ωB97M-V//ωB97X-D3(BJ) run on gaseous Mn(NH2)(CO)3, name: amidotricarbonylmanganese finished: Mn 3d share of the orbital emptied by vertical ionization = 66 %, O 2p share of the orbital emptied by vertical ionization = 14 %, C 2p share of the orbital emptied by vertical ionization = 12 %, root-mean-square radius of the orbital emptied by vertical ionization = 1.5 Å